Compound; Case; Method; Remark; Harmonic frequency ω [cm-1]
β-Si3N4(0001) with 6.0 NH2/nm² and 6.0 NH/nm²; "band of the antisymmetric N-H stretch of NH2 bonded to Hf (the higher in wavenumber of 2 such; one mode per cell) at the reacting site after the step N-HfCl2(NH2)* + NH3 → N-HfCl(NH2)2* + HCl (earlier: HfCl4 binds at N-H and loses Cl as HCl, then NH3 replaces the grafted group's Cl with NH2, releasing HCl), 1.5 nm² per periodic cell"; DFT (PBEsol); "such values missed their lab check in r2SCAN+rVV10; the product may have lower forms"; 3499